DFT results

DFT-r2SCAN gives the H interstitial adjacent to O-site F in anatase titania in I41/amd (charge +2, atom: F with 3 Ti at 2.07 to 2.22 Å and 2 O at 2.48 Å, part of the defect) a Bader charge of F (ground state) of -0.77 e.

DFT-r2SCAN gives the Zr vacancy adjacent to O-site F in monoclinic zirconium oxide (charge -3, on the O site with 3 Zr at 2.05 to 2.16 Å, atom: F with 2 Zr at 2.08 to 2.18 Å and 2 O at 2.52 to 2.69 Å, part of the defect) a Bader charge of F (ground state) of -0.76 e.

DFT-r2SCAN gives F diffusing interstitially in tungsten mononitride in Pm-3m (at the rate-limiting saddle point for three-dimensional migration, F adjacent to 3 W and 3 N, while at equilibrium F replaces one N and pushes it off its site) a Bader charge of F of -0.73 e and a Bader volume of F of 6.9 Å³.

r2SCAN on r2SCAN+rVV10 geometries predicts that an F atom (bonded to 2 Hf of the surface) of reacted F2 (split into 2 × F (on Hf)) on bare (-111) surface of monoclinic HfO2 (θ = 0.76 nm⁻²) (remark: other products may be lower) has a Bader charge of F (ground state) of -0.75 e, a Bader charge of F (with the core hole, counting its charge) of 0.00 e and an adsorbate's gain of Bader electrons with the core hole (which overstates the charge transfer) of 0.24.

r2SCAN on r2SCAN+rVV10 geometries gives an F atom (bonded to Si of the surface) of reacted ClF3 (split into ClF (with no bond to the surface), CH3F (with CH3 from the slab, with no bond to the surface) and F (on Si)) on α-cristobalite SiO2(101) slab with 4.9 Si-bound CH3 per nm² of surface (θ = 0.61 nm⁻²) (remark: other products may be lower) a Bader charge of F (ground state) of -0.84 e, a Bader charge of F (with the core hole, counting its charge) of -0.03 e and an adsorbate's gain of Bader electrons with the core hole (which overstates the charge transfer) of 0.14.

DFT-r2SCAN predicts that C-site F adjacent to C-site B in 4H-silicon carbide (4H polytype, charge 0, on the C site with 4 Si at 1.89 Å, atom: F with 2 Si at 1.78 to 1.79 Å, part of the defect) has a Bader charge of F (ground state) of -0.99 e.

r2SCAN on r2SCAN+rVV10 geometries gives an F atom (in F4W; bonded to W; one of 3 alike) of reacted WF6 (split into F4W (on N and Si) and 2 × F (on Si)) on clean (0001) surface of β-Si3N4 (θ = 0.67 nm⁻²) (remark: the surface is metastable, as it has a lower form; other products may be lower) a Bader charge of F (ground state) of -0.56 e and a range of the initial-state F 1s shifts over the like atoms (highest less lowest) of 0.16 eV.

r2SCAN on r2SCAN+rVV10 geometries gives an F atom (bonded to Al, and to Cu of the surface) of intact adsorbed AlMe2F on bare Cu(111) slab (θ = 1.14 nm⁻²) a Bader charge of F (ground state) of -0.86 e, a Bader charge of F (with the core hole, counting its charge) of -0.08 e and an adsorbate's gain of Bader electrons with the core hole (which overstates the charge transfer) of 0.43.